Crystal & Symmetry & Functional & Remark & Total magnetic moment per atom [μ_B/atom] & measured \\
\hline
PdIn2GeTe5 & P63/mmc & r2SCAN+rVV10 & the magnetic order is undecided & 0.07 & - \\
zincblende InN & - & r2SCAN+rVV10 & - & 0.00 & - \\
Mg₃AgSb₃ & No. 8 & r2SCAN+rVV10 & - & 0.00 & - \\
rutile FeF₂ & No. 136 & r2SCAN+U & - & 0.00 & FeF2 (amorphous): saturation moment per atom = 1.3 μB (film, approximate; saturated at high field, below 21 K, magnetization) \\
Hf2V3FeC2 & P4mm & r2SCAN & - & 0.00 & - \\
ScGaSiO₅ & No. 58 & r2SCAN & - & 0.00 & - \\
Sc₂S₃ & No. 167 & r2SCAN+rVV10 & - & 0.00 & - \\
Sr4ScV3O12 & Im-3m & r2SCAN & the magnetic order is undecided & 0.00 & - \\
U4Co4GaAl & P2/m & r2SCAN & - & 0.00 & - \\
Zr₃CoC & No. 63 & r2SCAN & the magnetic order is undecided & 0.00 & - \\
Li₄Mn₃V(PO₄)₄ & No. 6 & r2SCAN+U & the magnetic order is undecided & 0.07 & - \\
BiNb₂O₇ & No. 14 & r2SCAN+rVV10 & - & 0.00 & - \\
Cu₂TiO₃(SeO₃) & No. 2 & r2SCAN+rVV10 & - & 0.00 & - \\
Pt₂TiGe & No. 63 & r2SCAN & - & 0.00 & - \\
Sr₂Y₂CP₂ & No. 194 & r2SCAN & - & 0.00 & - \\
GaGe₃N₅ & No. 6 & r2SCAN & - & 0.00 & - \\
Mn₂Sc₂Se₅ & No. 2 & r2SCAN+rVV10 & - & 0.00 & - \\
Ni₅O₄(AsO₄)₂ & No. 5 & r2SCAN+U & - & 0.11 & - \\
Cr₃C₂ & No. 63 & r2SCAN & - & 0.00 & - \\
Ca2SnSiTe6 & Pbam & r2SCAN & - & 0.00 & - \\
Fe₈Ti₃O₁₆ & No. 10 & r2SCAN+U & the magnetic order is undecided & 0.74 & - \\
Zr₂TiMo₄Se₁₄ & No. 149 & r2SCAN+rVV10 & - & 0.00 & - \\
MoNiP & No. 129 & r2SCAN & - & 0.00 & - \\
KV₃Si₆O₁₇ & No. 9 & r2SCAN+U+rVV10 & - & 0.00 & - \\